According to MACE-MPA-0 (machine-learned potential), BaCuTiO₄ (I4mm, tetragonal) has a formation energy from the elements of -2.07 eV/atom. According to MACE-MPA-0 (machine-learned potential), bridgmanite (magnesium metasilicate) (Pnma, orthorhombic) has a formation energy from the elements of -2.74 eV/atom. In experiments on it, the formation enthalpy is -1457 kJ/mol (Mg-perovskite, 298 K). According to rSCAN, Sn₄SSe₇ (P3m1, trigonal) (remark: doubtful: it includes the strain energy of another functional's geometry) has a formation energy from the elements of -0.42 eV/atom. According to PBE+D3(BJ), SnBi₂P₂I₂ (R3m, rhombohedral) has a formation energy from the elements of -0.09 eV/atom. According to MACE-MPA-0 (machine-learned potential), strontium germanate (SrGeO₃) (R32, rhombohedral) has a formation energy from the elements of -2.10 eV/atom. At the r2SCAN level, Cs₃La₃Si₂Br₄ (Cc, monoclinic) shows a formation energy from the elements of -1.32 eV/atom. At the PBEsol level, Cs₄MnAs₂Cl₁₂ (R-3m, rhombohedral) shows a formation energy from the elements of -1.44 eV/atom. According to PBEsol, Cu3Au-type Ag₃Au has a formation energy from the elements of -0.05 eV/atom.